Calculations on AgZnGaAl2 [P21/m] with DFT (r2SCAN) yield an avg. Bader vol. (Ag) of 20.9 Å³, an avg. Bader vol. (Zn) of 16.5 Å³, an avg. Bader vol. (Ga) of 19.7 Å³ and an avg. Bader vol. (Al) of 13.6 Å³.

With DFT (r2SCAN), we obtain for tetragonal Y2Ni4RhSi3 [P-4m2, #115] a cell volume per atom of 14.9 A^3/atom.